Simulation summary

formula & system & theory & d(Al–O) in the adsorbate [Å] & d(C–O) in the adsorbate [Å] & maximum C–N bond distance in the adsorbate [Å] \\
\hline
Al(CH3CH(CH2)CH3)2(dmap) adsorbed on Al/Cu-terminated η2-CuAl(001) (axes b < c < a) & dmap: 1-dimethylamino-2-propoxide & rev-vdW-DF2 & 1.91 & 1.45 & 1.50 \\